DFT results

Dion–Jacobson layered perovskite BiCsNb2O7 by GW (G₀W₀@r²SCAN) → theoretical E_gap 4.34 eV
Sr2TmSbO6 in P21/c by HSE06 hybrid DFT (remark: 4f levels left out) → theoretical E_gap 5.69 eV